DFT results

Compound & Symmetry & Case & Functional & Remark & Reduction in lattice thermal conductivity at room temperature [%] & Additional thermal resistivity at room temperature [m K/kW] \\
\hline
ZnInGaO4 & R3m & Pb on In's site, ordered model, charge +1, no free-carrier scattering, 1e20 defects/cm³, averaged over directions & HSE06 (partly with r²SCAN force constants) + T-matrix and Boltzmann transport & the same calculation in r2SCAN missed its lab check on dopants that give free carriers; the defect's scattering is probably a little low; the real, disordered material conducts heat much less well; probably a little high, from the phonon mesh & 12 & 5.7 \\